Within rev-vdW-DF2, In_2 on clean Si(100)-p(2×2) with buckled dimers (lowest form found, unreacted with the surface) (remark: the same calculation in r2SCAN+rVV10 missed its lab check) is found to have an energy gain per atom on clustering of isolated adatoms (positive if clustering is favorable) of 0.05 eV, an E_detach (one atom to an isolated adatom) of 0.10 eV and a per-atom atomisation energy of the adsorbed cluster into gas-phase atoms, leaving the clean slab of 2.63 eV.

a supported Mg cluster of 4 atoms on α-SiO2(101) (cristobalite) with 4.9 single SiOH/nm² (lowest form found, unreacted with the surface) was studied in PBEsol (remark: the same calculation in r2SCAN+rVV10 missed its lab check), where its energy gain per atom on clustering of isolated adatoms (positive if clustering is favorable) equals 0.46 eV, its E_f/atom, referenced to the bulk metal equals 1.07 eV, its per-atom atomisation energy of the adsorbed cluster into gas-phase atoms, leaving the clean slab equals 0.64 eV and its fragmentation energy, N → 2 + 2 atoms, both fragments adsorbed equals 1.54 eV.